Calculated properties

At the DFT (r2SCAN) level, KNaO (Cmce) shows a calculated Eg (direct) of 1.792 eV.

According to RS-DDH, ordered SrS0.5Se0.5 (P4/mmm) (-1.5% biaxial strain in the (110) plane) has a calculated Eg (direct) of 3.546 eV.

At the r2SCAN+rVV10 level, rhombohedral BaTiO3 (R3m) (+2.4% biaxial strain in the (0001) plane) shows a calculated Eg (direct) of 3.319 eV. As measured, unstrained BaTiO3 (P4mm) has a smallest direct gap of 3.05 eV (298 K, optical absorption).

At the AM05 level, Cu2GaAlSe4 (I-4) (+5.4% shear strain between [110] and [001]) shows a calculated Eg (direct) of 0.488 eV.

According to rMS-RPBEl, Sr2SbSnAs (P21/m) has a calculated Eg (direct) of 0.642 eV.

According to r2SCAN+D3(BJ), Ga4NP3 (P-4m2) has a calculated Eg (direct) of 0.962 eV.

According to DFT (r2SCAN), Ca2AuO2Br (R-3m) has a calculated Eg (direct) of 3.252 eV.

According to mBJ, CaPb2SnTe4 (P2/m) (+1.2% uniaxial strain along [001]) has a calculated Eg (direct) of 0.878 eV.

According to GW (G₀W₀@HSE06), BaTa2As2O11 (R-3m) (-2.4% biaxial strain in the (11-20) plane) has a calculated Eg (direct) of 5.261 eV.

At the hybrid DFT (HSE06) level, AgAlO2 (P63/mmc) (-1% biaxial strain in the (0001) plane) shows a calculated Eg (direct) of 4.101 eV.

According to rVV10, LaSc2H3At6 (Cm) (on the lattice of LaSc2F3At6) has a calculated Eg (direct) of 1.991 eV.

According to HISS, InAl5As3Bi3 (P3m1) has a calculated Eg (direct) of 0.594 eV and a direction-averaged hole mass mh (harmonic mean) of 0.153 mₑ.

According to hybrid DFT (HSE06), Li2MgSiSe3S (P1) has a calculated Eg (direct) of 4.057 eV.

According to RS-DDH, He (Pm-3n) has a calculated Eg (direct) of 24.20 eV.

According to DD-RSH-CAM, ZnCd2C3N6 (C2/m) (+2% biaxial strain in the (010) plane, other dimensions held) has a calculated Eg (direct) of 4.544 eV.

At the r2SCAN+rVV10 level, Ca2LaNbO6 (R3) (-1% biaxial strain in the (0001) plane) shows a calculated Eg (direct) of 4.311 eV.

According to DFT (r2SCAN), Si4Ge3Sn (Pm) (remark: doubtful: the gap is so narrow that the bands may be crossed or inverted) has a calculated Eg (direct) of 0.091 eV.

At the HSEsol level, HfTiSe4 (P2/m) (+1% biaxial strain in the (100) plane) shows a calculated Eg (direct) of 0.667 eV.

According to rSCAN, Na2LiTaS4 (P-42m) has a calculated Eg (direct) of 3.628 eV.

At the r2SCAN0 level, ordered Sn0.1Ge0.3Si0.6 (R3m) (+1.2% biaxial strain in the (0001) plane) shows a calculated Eg (direct) of 1.558 eV, a strain energy of 4.062 meV/atom and an average of the two in-plane principal stresses (tension taken as positive) of 2.418 GPa.

At the hybrid DFT (HSE06) level, SrSc2ZrO6 (P-3m1) shows a calculated Eg (direct) of 4.856 eV.

According to hybrid DFT (HSE06), PbTiS3 (P4mm) has a calculated Eg (direct) of 1.334 eV.

At the DFT (PBEsol) level, LaSc2In2N5 (C2/m) shows a calculated Eg (direct) of 1.478 eV.

At the HSEsol level, PbZnS2 (Pmn21) (at 2 GPa) shows a calculated Eg (direct) of 1.487 eV.